Relaxed structures from a DFT study of Ag at the coincidence interface of Ru(0001) with O-terminated α-quartz SiO2(0001)

They can include metastable forms and reference structures, such as a clean host or a free molecule. Learned potentials proposed many of the starting structures, and made any amorphous part.

A slab (AgO48Ru90Si20), relaxed in r2SCAN with the first 25 atoms held:
159
Lattice="9.4652 2.342 0 -6.7608 7.0261 0 0 0 37.14" pbc="T T F"
Si 2.09 1.326 15.209
Si 6.592 3.058 15.228
Si 3.557 6.033 15.206
Si -1.089 5.077 15.303
O 6.552 4.449 16.041
O 3.452 4.636 15.992
O 1.813 2.608 16.143
O -4.709 7.048 16.205
O 6.249 1.89 16.342
O -1.665 6.231 16.326
O 3.222 7.204 16.305
O -0.812 3.856 16.372
Ru -3.401 7.061 17.901
Ru -0.624 2.4 18.028
Ru 2.076 2.408 18.04
Ru 4.856 2.367 17.996
Ru -1.95 4.682 17.99
Ru 0.694 4.678 18.018
Ru 3.458 4.68 17.973
Ru 6.185 4.686 17.969
Ru 2.101 7.044 17.993
Ru -5.979 7.071 17.987
Ru -0.599 7.055 17.959
Ru 4.692 7.06 17.988
Ru 7.449 2.318 18.052
O -1.028 1.63 6.49
O 3.564 2.667 6.598
O -4.173 4.885 6.567
O 0.581 6.056 6.553
O -0.002 7.228 7.493
O -1.492 2.72 7.583
O 3.098 3.802 7.642
O -4.783 6.003 7.559
Si -0.614 1.428 8.041
Si 4.042 2.575 8.142
Si -3.844 4.813 8.148
Si 0.901 6.042 8.138
O 0.885 1.578 8.553
O 5.554 2.832 8.571
O -2.418 5.198 8.747
O 2.344 6.382 8.728
O 8.146 2.681 8.99
O 0.187 5.006 9.15
O 4.934 6.06 9.119
O 3.418 1.504 9.174
Si 6.692 2.538 9.67
Si 1.918 1.337 9.762
Si -1.273 4.867 9.827
Si 3.469 5.968 9.802
O -0.184 8.07 10.271
O -1.436 3.365 10.397
O 3.211 4.477 10.374
O -4.977 6.907 10.44
O 1.647 2.444 10.913
O 6.553 3.59 10.894
O -1.411 5.905 11.066
O 3.398 6.966 11.068
Si 2.361 3.741 11.547
Si -2.2 2.535 11.559
Si -0.807 7.317 11.561
Si -5.543 6.02 11.673
O 1.246 4.706 12.206
O -1.979 8.201 12.214
O 6.138 5.779 12.27
O 2.644 9.06 12.372
O -1.113 2.088 12.661
O 3.36 3.318 12.729
O -4.342 5.783 12.744
O 0.356 7.096 12.666
Si 1.145 5.86 13.339
Si -0.416 0.857 13.431
Si 4.317 2.202 13.367
Si -3.561 4.537 13.432
O 2.601 6.239 13.905
O 0.984 1.334 14.049
O 5.572 2.99 13.991
O -2.129 4.922 14.083
O 3.551 1.375 14.518
O 8.067 2.718 14.622
O 5.039 6.296 14.644
O 0.336 5.393 14.655
Ru -0.609 0.801 20.036
Ru 2.095 0.802 20.025
Ru -1.986 3.145 20.042
Ru 3.448 3.147 20.043
Ru -3.328 5.505 20.005
Ru -0.628 5.507 20.026
Ru 2.084 5.485 20.019
Ru 4.795 5.493 20.02
Ru -1.967 7.826 20.02
Ru 3.418 7.838 20.049
Ru 0.734 3.143 20.059
Ru 6.141 3.169 20.057
Ru 0.733 7.831 20.07
Ru -0.622 2.37 22.181
Ru 2.092 2.371 22.185
Ru 4.783 2.37 22.168
Ru 7.5 2.382 22.187
Ru -1.983 4.719 22.158
Ru 0.74 4.717 22.165
Ru 3.438 4.715 22.172
Ru 6.13 4.723 22.175
Ru 2.084 7.046 22.174
Ru -6.028 7.065 22.175
Ru -3.32 7.058 22.161
Ru -0.624 7.057 22.171
Ru 4.789 7.054 22.165
Ru -0.617 0.813 24.331
Ru 2.088 0.812 24.321
Ru -1.971 3.156 24.317
Ru 0.733 3.153 24.321
Ru 3.435 3.155 24.317
Ru 6.141 3.152 24.321
Ru -3.326 5.498 24.313
Ru -0.622 5.497 24.31
Ru 2.085 5.494 24.331
Ru 4.788 5.499 24.316
Ru -1.974 7.836 24.332
Ru 0.731 7.838 24.318
Ru 3.436 7.835 24.32
Ru -1.972 4.721 26.447
Ru 0.731 4.712 26.449
Ru 6.145 4.716 26.447
Ru 4.786 7.056 26.449
Ru -0.616 2.377 26.453
Ru 2.085 2.374 26.465
Ru 4.787 2.377 26.451
Ru 7.495 2.375 26.458
Ru 3.438 4.712 26.454
Ru -6.023 7.06 26.452
Ru -3.327 7.059 26.451
Ru -0.622 7.058 26.453
Ru 2.087 7.055 26.453
Ru -0.615 0.81 28.592
Ru 2.088 0.833 28.572
Ru 0.749 3.143 28.571
Ru 3.42 3.146 28.571
Ru -1.969 3.166 28.579
Ru 6.147 3.157 28.584
Ru -3.335 5.493 28.581
Ru -0.624 5.5 28.583
Ru 2.081 5.494 28.592
Ru 4.799 5.488 28.578
Ru -1.972 7.843 28.594
Ru 0.733 7.838 28.578
Ru 3.436 7.833 28.585
Ru -0.668 2.369 30.634
Ru 4.839 2.385 30.638
Ru 7.466 2.366 30.635
Ru 6.185 4.726 30.626
Ru -2.003 4.751 30.626
Ru 0.701 4.752 30.637
Ru 3.456 4.761 30.635
Ru -6.047 7.013 30.637
Ru -3.294 7.022 30.634
Ru -0.599 7.037 30.634
Ru 4.775 7.014 30.627
Ru 2.095 7.089 30.634
Ag 2.085 2.374 31.079

A slab (AgO48Ru91Si20), relaxed in r2SCAN with the first 25 atoms held:
160
Lattice="9.4652 2.342 0 -6.7608 7.0261 0 0 0 37.14" pbc="T T F"
Si 2.09 1.326 15.209
Si 6.592 3.058 15.228
Si 3.557 6.033 15.206
Si -1.089 5.077 15.303
O 6.552 4.449 16.041
O 3.452 4.636 15.992
O 1.813 2.608 16.143
O -4.709 7.048 16.205
O 6.249 1.89 16.342
O -1.665 6.231 16.326
O 3.222 7.204 16.305
O -0.812 3.856 16.372
Ru -3.401 7.061 17.901
Ru -0.624 2.4 18.028
Ru 2.076 2.408 18.04
Ru 4.856 2.367 17.996
Ru -1.95 4.682 17.99
Ru 0.694 4.678 18.018
Ru 3.458 4.68 17.973
Ru 6.185 4.686 17.969
Ru 2.101 7.044 17.993
Ru -5.979 7.071 17.987
Ru -0.599 7.055 17.959
Ru 4.692 7.06 17.988
Ru 7.449 2.318 18.052
O -1.029 1.626 6.491
O 3.565 2.669 6.599
O -4.173 4.887 6.568
O 0.583 6.055 6.552
O -0.004 7.226 7.492
O -1.49 2.721 7.582
O 3.1 3.805 7.641
O -4.784 6.005 7.56
Si -0.613 1.429 8.041
Si 4.043 2.579 8.143
Si -3.844 4.814 8.148
Si 0.901 6.041 8.138
O 0.887 1.577 8.551
O 5.556 2.836 8.57
O -2.419 5.199 8.748
O 2.343 6.383 8.729
O 8.148 2.683 8.993
O 0.187 5.004 9.148
O 4.934 6.061 9.119
O 3.42 1.508 9.175
Si 6.692 2.54 9.671
Si 1.919 1.339 9.761
Si -1.273 4.867 9.827
Si 3.469 5.97 9.802
O -0.186 8.072 10.27
O -1.436 3.365 10.397
O 3.211 4.478 10.375
O -4.974 6.909 10.44
O 1.646 2.446 10.912
O 6.553 3.591 10.897
O -1.41 5.905 11.065
O 3.398 6.968 11.068
Si 2.36 3.742 11.547
Si -2.201 2.536 11.559
Si -0.807 7.318 11.56
Si -5.543 6.022 11.673
O 1.246 4.707 12.206
O -1.981 8.2 12.215
O 6.137 5.784 12.268
O 2.643 9.064 12.369
O -1.115 2.091 12.665
O 3.359 3.318 12.729
O -4.345 5.785 12.747
O 0.356 7.098 12.665
Si 1.145 5.861 13.338
Si -0.417 0.859 13.431
Si 4.317 2.202 13.367
Si -3.562 4.538 13.432
O 2.6 6.241 13.905
O 0.984 1.333 14.048
O 5.572 2.99 13.991
O -2.13 4.922 14.084
O 3.552 1.375 14.518
O 8.068 2.718 14.623
O 5.039 6.294 14.643
O 0.336 5.394 14.654
Ru -0.611 0.802 20.036
Ru 2.094 0.801 20.029
Ru -1.986 3.145 20.042
Ru 3.447 3.148 20.046
Ru -3.329 5.505 20.005
Ru -0.629 5.506 20.025
Ru 2.083 5.487 20.019
Ru 4.793 5.493 20.02
Ru -1.968 7.826 20.021
Ru 3.419 7.839 20.05
Ru 0.733 3.143 20.064
Ru 6.139 3.169 20.057
Ru 0.732 7.831 20.069
Ru -0.626 2.371 22.186
Ru 2.09 2.372 22.174
Ru 4.782 2.371 22.172
Ru 7.496 2.382 22.187
Ru -1.986 4.718 22.16
Ru 0.737 4.719 22.169
Ru 3.437 4.716 22.177
Ru 6.128 4.726 22.178
Ru 2.081 7.048 22.174
Ru -6.03 7.064 22.179
Ru -3.321 7.058 22.165
Ru -0.625 7.058 22.171
Ru 4.789 7.055 22.168
Ru -0.621 0.813 24.319
Ru 2.084 0.811 24.321
Ru -1.973 3.157 24.32
Ru 0.728 3.157 24.321
Ru 3.434 3.158 24.318
Ru 6.138 3.154 24.324
Ru -3.328 5.499 24.315
Ru -0.624 5.497 24.316
Ru 2.081 5.497 24.323
Ru 4.783 5.5 24.319
Ru -1.975 7.837 24.32
Ru 0.728 7.838 24.322
Ru 3.434 7.837 24.322
Ru -0.625 2.376 26.456
Ru 2.084 2.376 26.452
Ru 4.787 2.376 26.453
Ru 7.49 2.375 26.462
Ru -1.975 4.719 26.456
Ru 0.727 4.716 26.458
Ru 3.434 4.717 26.462
Ru 6.137 4.719 26.451
Ru -6.031 7.062 26.453
Ru -3.328 7.057 26.451
Ru -0.625 7.059 26.457
Ru 2.084 7.061 26.458
Ru 4.786 7.059 26.452
Ru -0.625 0.816 28.595
Ru 2.082 0.815 28.598
Ru 0.731 3.144 28.585
Ru -1.977 3.157 28.593
Ru 3.435 3.157 28.595
Ru 6.139 3.159 28.594
Ru -3.327 5.497 28.597
Ru -0.625 5.498 28.59
Ru 2.082 5.499 28.588
Ru 4.786 5.498 28.593
Ru -1.985 7.845 28.587
Ru 0.729 7.842 28.589
Ru 3.443 7.847 28.587
Ru -0.627 2.378 30.639
Ru 2.083 2.379 30.642
Ru 4.786 2.38 30.639
Ru 7.491 2.37 30.645
Ru -1.968 4.725 30.644
Ru 0.728 4.696 30.637
Ru 3.426 4.724 30.646
Ru 6.137 4.718 30.64
Ru -6.034 7.063 30.642
Ru -3.328 7.059 30.641
Ru -0.641 7.072 30.638
Ru 2.1 7.072 30.639
Ru 4.785 7.06 30.64
Ag 0.727 6.273 32.886

A slab (AgO48Ru91Si20), relaxed in r2SCAN with the first 25 atoms held:
160
Lattice="9.4652 2.342 0 -6.7608 7.0261 0 0 0 37.14" pbc="T T F"
Si 2.09 1.326 15.209
Si 6.592 3.058 15.228
Si 3.557 6.033 15.206
Si -1.089 5.077 15.303
O 6.552 4.449 16.041
O 3.452 4.636 15.992
O 1.813 2.608 16.143
O -4.709 7.048 16.205
O 6.249 1.89 16.342
O -1.665 6.231 16.326
O 3.222 7.204 16.305
O -0.812 3.856 16.372
Ru -3.401 7.061 17.901
Ru -0.624 2.4 18.028
Ru 2.076 2.408 18.04
Ru 4.856 2.367 17.996
Ru -1.95 4.682 17.99
Ru 0.694 4.678 18.018
Ru 3.458 4.68 17.973
Ru 6.185 4.686 17.969
Ru 2.101 7.044 17.993
Ru -5.979 7.071 17.987
Ru -0.599 7.055 17.959
Ru 4.692 7.06 17.988
Ru 7.449 2.318 18.052
O -1.027 1.626 6.494
O 3.567 2.668 6.602
O -4.174 4.886 6.569
O 0.58 6.058 6.555
O -0.003 7.229 7.495
O -1.489 2.72 7.586
O 3.101 3.804 7.645
O -4.783 6.005 7.561
Si -0.61 1.428 8.045
Si 4.045 2.578 8.146
Si -3.844 4.814 8.149
Si 0.901 6.043 8.14
O 0.89 1.578 8.553
O 5.558 2.836 8.573
O -2.419 5.199 8.749
O 2.343 6.383 8.73
O 8.15 2.683 8.997
O 4.933 6.062 9.121
O 3.422 1.508 9.18
O 0.187 5.006 9.151
Si 6.694 2.54 9.674
Si 1.921 1.338 9.764
Si -1.273 4.867 9.828
Si 3.468 5.97 9.803
O -0.184 8.071 10.272
O -1.436 3.365 10.399
O 3.211 4.479 10.376
O -4.973 6.908 10.442
O 1.647 2.445 10.915
O 6.554 3.59 10.899
O -1.411 5.905 11.067
O 3.397 6.968 11.069
Si 2.36 3.742 11.549
Si -2.2 2.537 11.561
Si -0.808 7.318 11.562
Si -5.544 6.022 11.674
O 1.246 4.708 12.207
O -1.981 8.202 12.214
O 6.137 5.784 12.269
O 2.642 9.065 12.369
O -1.115 2.093 12.667
O 3.359 3.319 12.731
O -4.345 5.785 12.748
O 0.355 7.098 12.668
Si 1.145 5.861 13.339
Si -0.417 0.86 13.432
Si 4.317 2.203 13.368
Si -3.562 4.538 13.433
O 2.6 6.241 13.905
O 0.985 1.334 14.048
O 5.573 2.99 13.991
O -2.13 4.923 14.083
O 3.552 1.375 14.519
O 8.068 2.718 14.623
O 5.039 6.295 14.644
O 0.337 5.394 14.656
Ru -0.61 0.801 20.036
Ru 2.095 0.801 20.029
Ru -1.985 3.145 20.041
Ru 3.448 3.147 20.046
Ru -3.328 5.505 20.005
Ru -0.628 5.506 20.026
Ru 2.084 5.487 20.018
Ru 4.794 5.492 20.019
Ru -1.967 7.826 20.02
Ru 3.419 7.838 20.049
Ru 0.734 3.143 20.063
Ru 6.14 3.169 20.056
Ru 0.732 7.831 20.069
Ru -0.624 2.371 22.185
Ru 2.091 2.371 22.174
Ru 4.784 2.371 22.17
Ru 7.498 2.381 22.186
Ru -1.985 4.718 22.159
Ru 0.738 4.718 22.168
Ru 3.437 4.715 22.175
Ru 6.129 4.725 22.175
Ru 2.083 7.047 22.173
Ru -6.029 7.063 22.179
Ru -3.321 7.057 22.165
Ru -0.624 7.057 22.17
Ru 4.79 7.055 22.166
Ru -0.619 0.812 24.319
Ru 2.086 0.809 24.322
Ru -1.973 3.155 24.319
Ru 0.731 3.155 24.321
Ru 3.437 3.157 24.318
Ru 6.138 3.155 24.323
Ru -3.328 5.497 24.315
Ru -0.623 5.494 24.311
Ru 2.085 5.495 24.319
Ru 4.786 5.499 24.32
Ru -1.974 7.837 24.318
Ru 0.731 7.838 24.317
Ru 3.437 7.835 24.322
Ru -1.973 4.717 26.45
Ru -0.621 7.057 26.449
Ru 2.084 7.058 26.45
Ru -0.622 2.374 26.455
Ru 2.084 2.375 26.453
Ru 4.789 2.374 26.452
Ru 7.492 2.372 26.457
Ru 0.729 4.717 26.451
Ru 3.434 4.715 26.463
Ru 6.141 4.716 26.457
Ru -6.028 7.057 26.455
Ru -3.323 7.058 26.453
Ru 4.787 7.06 26.459
Ru -0.62 0.812 28.588
Ru 2.083 0.814 28.589
Ru 3.435 3.147 28.585
Ru 6.142 3.149 28.587
Ru -1.967 3.158 28.585
Ru 0.732 3.154 28.589
Ru -3.319 5.502 28.587
Ru -0.624 5.497 28.596
Ru 2.076 5.499 28.585
Ru 4.788 5.497 28.589
Ru -1.971 7.841 28.598
Ru 0.733 7.836 28.597
Ru 3.431 7.843 28.587
Ru -0.624 2.377 30.635
Ru 2.085 2.378 30.636
Ru 4.789 2.374 30.642
Ru 7.491 2.378 30.638
Ru -1.972 4.72 30.642
Ru 0.734 4.714 30.638
Ru 3.418 4.708 30.636
Ru 6.156 4.707 30.636
Ru -6.03 7.058 30.636
Ru -3.326 7.057 30.637
Ru -0.622 7.06 30.642
Ru 2.083 7.06 30.642
Ru 4.787 7.078 30.637
Ag 4.774 5.492 32.874
